Calculations on a B<sub>C</sub> center in a sheet of C (x_B = 3.12%) with LDA yield a WF of 5.48 eV.
With PW91, we obtain for a (110)-oriented surface of CoPt<sub>2</sub>Ni in Pmmm (4.3 Å thick layer) a WF of 5.30 eV.
With GGA-PBEsol, we obtain for a (110)-oriented surface of NiCuAl<sub>2</sub> in P4/mmm (4.1 Å thick layer) a WF of 4.78 eV.
With LDA, we obtain for an isolated sheet of FeGaCl<sub>6</sub> in R3 (2L) (remark: doubtful) a WF of 6.34 eV.
Calculations on a (110)-oriented surface of TaOs<sub>2</sub>Al in Fm-3m (6.5 Å thick layer) with GGA-PBE yield a WF of 4.75 eV.
Calculations on the (100) surface of ZrTaIr2Si2 in Pmn21 (5.8 Å film) with GGA-PBEsol yield a WF of 4.63 eV.
With GGA-PBE, we obtain for a slab cut parallel to the (001) plane of Ag (ca. 10 Å thick, outermost silver exchanged for iron) a WF of 4.10 eV.
Calculations on a (100)-oriented surface of GaSb in I-4m2 (8.3 Å thick layer) with GGA-PBEsol yield a WF of 4.41 eV. As measured, GaSb (F-43m) has a work function of 4 eV (single crystal, (100) face, p-type).